DFT results

Hf3Nb5N8 [Pmm2], arsenic atom occupying a nitrogen lattice site (As(N)) (site 2 of 4), 1 in 16
functional: GGA-PBEsol
DOS near EF (about ±0.4 eV): 0.323 states/eV per atom

NaBiTeSe [P3m1], lead atom occupying a sodium lattice site (Pb(Na)) (5-fold site), 1 in 8
functional: GGA-PBE
unit cell dimension a: 5.212 angstrom
c: 13.23 angstrom
doped-site bond distance d_avg, averaged over the 5 nearest neighbours: 3.096 angstrom
ΔV_atom/V_atom: 0.077 %